First-principles data

We ran hybrid DFT (HSE06) on Sn$_2$RbKS$_2$O (space group C2/m) (remark: doubtful: the cell and its end members may not have kept one structure) and found that its energy of mixing from KRbSn2O3 and KRbSn2S3 in the R-3m structure is -6.826 meV/atom. When Sn$_2$RbKSO$_2$ (space group C2/m) is calculated with SCAN (remark: doubtful: it includes the strain energy of another functional's geometry), the energy of mixing from KRbSn2O3 and KRbSn2S3 in the R-3m structure is 17.18 meV/atom.